Computed values

| compound | space group | case | functional | remark | result |
|---|---|---|---|---|---|
| bare Mo(110) | - | reaction [C5H7O2]* + Ru(tmm)(CO)3 → [C5H7O2]Ru(tmm)(CO)2* + CO (Ru(tmm)(CO)3 = tricarbonyl(trimethylenemethane)ruthenium) at a full inhibitor layer of acetylacetone (enol) (bound by Hacac → C5H7O2* + ½ H2; 3.3 per nm²), less one molecule per cell,, 1.54 nm² cell | optB88-vdW//r2SCAN+rVV10 | not checked against measurements | energy change of reaction from isolated reactants to adsorbed products -0.17 eV; ΔE, separated reactants → separated products 0.00 eV |
| substitutional tin (Sn_Ga) with additional hydrogen near the a-HfO₂/a-InGa₃Zn₂O₈ heterointerface | - | 6.3 angstroms inside the InGa₃Zn₂O₈ (amorphous) from interface 1 | HSE06 | one site in one model; not checked against measurements | E_b(H) referenced to H interstitial 4.9 Å inside a-InGa₃Zn₂O₈, bound > 0, E_F = E_V of a-InGa₃Zn₂O₈ -0.31 eV; binding energy (positive if bound) relative to interstitial H 4.9 Å into the amorphous InGa₃Zn₂O₈, Fermi level at mid-gap of amorphous InGa₃Zn₂O₈ -0.31 eV; binding energy (positive if bound) relative to interstitial H 4.9 Å into the amorphous InGa₃Zn₂O₈, Fermi level at the CBM of amorphous InGa₃Zn₂O₈ -0.31 eV |
| Ni(CH3N(CH3)CH2C(CH3)O) adsorbed on Ni/Si-terminated NiSi(111) | - | - | rev-vdW-DF2 | - | Ni-N bond length of the adsorbed species 2.05 angstrom; longest C-N bond length in the adsorbate 1.50 angstrom |
| Ir(111) with 1.0 F per nm² on its terrace | - | etch step *Ir + *F → IrF(g) (the Ir is an adatom, and takes F from the terrace), 1.02 nm² cell | rev-vdW-DF2//r2SCAN+rVV10 | not checked against measurements; another form of the site takes a further ligand with no barrier; its electronic state is in doubt; the open-shell product is less sure; the saddle may be that of another motion | largest cumulative energy rise from any state to a later one on the reaction and desorption pathway 4.98 eV |
| surface reaction SiClN(C(CH₃)(NCH₃))(CH₃)(ads) → SiN(C(CH₃)(NCH₃))(CH₃)(ads) + Cl(ads) on RhSi(011) (MnP structure, Si termination, b < a < c) | - | - | r2SCAN+rVV10//rev-vdW-DF2 | not checked against measurements | energy change of the surface reaction, each species adsorbed on its own 0.01 eV |
| silicon-rich amorphous SiN:H containing 13 at.% hydrogen (modeled as Si₅₂N₅₆H₁₆) | - | reaction Si-N + H2 → Si-H + H-N of one molecule with one Si-N bond, one scissile bond of 1.85 Å selected for a low-lying transition state, with 4 N around the target Si and 3 Si around the leaving N, whose other bonds are at 110° and 131° to it | r2SCAN+rVV10 | not checked against measurements; the glass is a bond-switching model | ΔE(free molecule + empty glass → pre-reaction complex) -0.11 eV |
| Cu_n cluster (n = 6) on Si(100)-(2×1) precovered with one NH₂ + H pair per dimer, all NH₂ on a single side of the dimer row | - | lowest-lying isomer found, unreacted with the support | PBEsol | the same calculation in r2SCAN+rVV10 missed its lab check; an atom lies within the surface; a larger cell may hold a lower, longer shape; rests on an intact structure that is metastable against reacting with the surface | energy per metal atom referenced to the bulk phase of the metal 0.95 eV; cohesive energy per atom of the adsorbed cluster, including its bonding to the surface, vs. free atoms (positive = bound) 3.13 eV; splitting energy into 4-atom + 2-atom adsorbed clusters 0.83 eV; splitting energy into 3-atom + 3-atom adsorbed clusters 0.38 eV |
| additional molybdenum atom in the amorphous GeO₂ matrix | - | net charge 0, mean of per-cell minimum-energy sites | r2SCAN | this method missed its lab check; a learned potential made the glass | nearest-neighbour distance from Mo 1.90 angstrom |
| α-cristobalite SiO2(101) with 4.9 single silanols per nm² | - | reaction O-Hf(NEt2)3* + NH3 → O-Hf(NH2)(NEt2)2* + HNEt2 (co-reactant's ligand exchange; following O-H* + Hf(NEt2)4 → O-Hf(NEt2)3* + HNEt2; the grafted Hf is bonded to one O and one OH of the surface), 1.63 nm² cell | transition-state theory on r2SCAN+rVV10 | this method missed its lab check on barriers; a higher saddle may lie on the way; a lower path may exist | log10 of the gas-surface reaction rate in s⁻¹ per free site at a reactant gas pressure of 1 Torr and 100 °C -3.2; log10 of the gas-surface reaction rate in s⁻¹ per free site at a reactant gas pressure of 1 Torr and 200 °C -2.2; log10 of the gas-surface reaction rate in s⁻¹ per free site at a reactant gas pressure of 1 Torr and 300 °C -1.4; log10 of the gas-surface reaction rate in s⁻¹ per free site at a reactant gas pressure of 1 Torr and 400 °C -0.9; base-10 logarithm of the rate constant (s⁻¹) at 100 °C, with the adsorbed state as the initial state -1.5; base-10 logarithm of the rate constant (s⁻¹) at 200 °C, with the adsorbed state as the initial state 1.5 |
| MoP | P6̄m2 | suspended 1.56 nm diameter [0001]-oriented nanowire, periodic Mo₂₁P₂₁ cell of 42 atoms, current parallel to the wire, at 300 K | PBEsol on rescaled r2SCAN geometries | not checked against measurements; functionals differ widely on its moments; its moments gain little, and may vanish with more k-points; the k-mesh may miscount a channel | ballistic conductance G with a rigid -0.2 eV shift of the Fermi level 14.9 G₀; ballistic conductance G with a rigid -0.1 eV shift of the Fermi level 15.6 G₀; ballistic conductance G with a rigid +0.1 eV shift of the Fermi level 10.9 G₀; ballistic conductance G with a rigid +0.2 eV shift of the Fermi level 12.1 G₀ |
| Ruddlesden-Popper-type Ca₂HfO₄ | - | (001) film at +2% biaxial strain, space group Pbca, the ideal Ruddlesden-Popper cell's axes a ≤ b, single domain at 0 K and fixed strain | PBEsol | not checked against measurements | effective dielectric constant perpendicular to the film plane over a ±1 MV/cm field range 13.6; induced out-of-plane polarisation at a field of 1 MV/cm 1.12 μC cm⁻²; dielectric energy storage density under a field of 1 MV/cm perpendicular to the film 0.56 J/cm³ |
| bare, unpassivated amorphous Al₂O₃ | - | surface O atom (bonded to 3 Al; 3.2 Å below the adsorbate-free surface's top heavy atom) beside reacted HF (split into F (on Al) and H (on O)), adsorbed at a surface density of 0.90 × 10¹⁴ per cm² | r2SCAN ΔSCF on r2SCAN+rVV10 geometries | its lab check passed, but had no case like this; one small patch, and a learned potential made the glass; other products may be lower | O 1s core-electron binding energy (CEBE) from the adsorbate-free substrate's vacuum level on a scale anchored to one measured line 537.08 eV; XPS chemical shift of O 1s from the substrate component 0.21 eV; O 1s initial-state shift vs. the substrate line 0.44 eV; final-state component of the O 1s CLS (referenced to the substrate line) -0.23 eV |